Calculated properties

- amorphous HfO₂ film surface with an areal OH density of 6.7/nm², reaction O-H* + HfCp(OMe)3 → O-Hf(OMe)3* + CpH (HfCp(OMe)3 = (cyclopentadienyl)trimethoxohafnium) at a full inhibitor layer of acetic acid (bound by AcOH + OH* → C2H3O2* + H2O; 6.7 per nm²), less one molecule per cell,, in-plane cell area 1.19 nm²: r2SCAN+rVV10 (remark: a surface atom is drawn up, over an unknown barrier; an unconfirmed saddle; one patch of a glass that a learned potential made) reacting H···C separation at the transition state 1.24 Å, reacting Hf···O separation at the transition state 2.07 Å, reacting O···H separation at the transition state 1.44 Å, shortest of 5 reacting Hf–C distances in the TS geometry 2.79 Å, reacting Hf-C distance at the transition state, longest of 5 3.47 Å
- amorphous SiO2 with 4.1 OH per nm², reaction O-H* + RuCpEt(CO)2 → O-RuEt(CO)2* + CpH (RuCpEt(CO)2 = dicarbonyl(cyclopentadienyl)(ethyl)ruthenium) at a full inhibitor layer of bis(dimethylamino)dimethylsilane (bound by SiMe2(NMe2)2 + H* → SiC4H12N* + C2H7N; 2.1 per nm²), less one molecule per cell,, 1.45 nm² cell: r2SCAN+rVV10 (remark: one patch of a glass that a learned potential made; the reference layer relaxed to a lower form; the slab has a lower form) reacting H···C separation at the transition state 1.28 Å, reacting Ru···O separation at the transition state 2.33 Å, reacting O···H separation at the transition state 1.34 Å, shortest of 5 reacting Ru–C distances in the TS geometry 2.29 Å, reacting Ru-C distance at the transition state, longest of 5 2.87 Å